Computed values

MS2 run on alpha-Ti (space group P63/mmc), (0001) surface, 18.3 Å film (remark: doubtful: it includes the strain energy of another functional's geometry) finished: specific surface energy = 2.28 J m⁻² [measured: Ti (P63/mmc): mean surface energy 1.7 J/m²]
SevenNet-l3i5 (machine-learned potential) run on ordered MgGe0.5Si0.5O3 (space group R3), neutral antisite Mg on the Ge sublattice (Mg_Ge), supercell size: 40 atoms, reference: pure elements finished: formation energy E_f = 1.80 eV
DFT-PBE run on Ni2GaSb (space group Pmn21), (100) surface, 3.7 Å film (remark: doubtful: it includes the strain energy of another functional's geometry) finished: specific surface energy = 0.85 J m⁻²
rev-vdW-DF2 run on WRuSi (space group P31m), neutral Si vacancy (9-fold site), 27-atom cell (remark: doubtful: the average over energy may be far from the value at the Fermi level itself, and can even change the other way) finished: density of states within about 0.4 eV of the Fermi energy = 0.851 states/eV per atom
r²SCAN+rVV10 run on PdSe (space group P-3m1) finished: density of states within about 0.4 eV of the Fermi energy = 0.513 states/eV per atom
MACE-MPA-0+D3(BJ) (machine-learned potential) run on ordered Al1.5In0.5O3 (space group Pc) finished: formation energy = -2.80 eV per atom
PET-OMat-S (machine-learned potential) run on Ga4PAsSb2 (space group Cm) finished: formation energy = -0.22 eV per atom
DFT-r2SCAN run on HfZr5Au2Ag (space group Fmm2), (100)-oriented surface, 9.2 Å slab finished: WF = 3.75 eV